## Ru6Cu2IrCo6 (space group Cm, no. 8), uniaxial strain ε = -0.8% along [001]
GGA-PBEsol results
remark: not the ground state; doubtful: two programs disagree under PBEsol
magnetic moment per atom: 0.42 μ_B/atom

## LuFeNO (space group P4/mmm, no. 123)
GGA-PBEsol results
magnetic moment per atom: 0.94 μ_B/atom

## Sn3VS3Se5 (space group P3m1, no. 156)
rev-vdW-DF2 results
magnetic moment per atom: 0.13 μ_B/atom

## Cs2RbFeF6 (space group I4/m), spins alternating (110) planes
HSE results
magnetic moment per atom: 0.00 μ_B/atom

## DyRuNi (space group Imma, no. 74)
GGA-PBEsol results
magnetic moment per atom: 1.63 μ_B/atom

## CrTaF6 (space group P4/mmm), P4/mmm order with 33% unlike pairs
mTASK results
magnetic moment per atom: 0.26 μ_B/atom

## TaCo4Cu (space group F-43m), +1.5% biaxial strain in the (001) plane
r²SCAN results
remark: doubtful
magnetic moment per atom: 0.88 μ_B/atom

## Ba2VO3 (space group C2/m)
HSE results
magnetic moment per atom: 0.00 μ_B/atom

## Gd3AsO7 (space group C222_1, no. 20)
HSE results
magnetic moment per atom: 1.91 μ_B/atom

## half-Heusler ErNiBi (space group F-43m, no. 216)
WC results
magnetic moment per atom: 0.91 μ_B/atom

## CdCrF6 (space group R-3, no. 148)
DFT-LDA results
magnetic moment per atom: 0.25 μ_B/atom

## MnFe7 (space group Fm-3m, no. 225)
PBEsol+SOC results
magnetic moment per atom: 2.70 μ_B/atom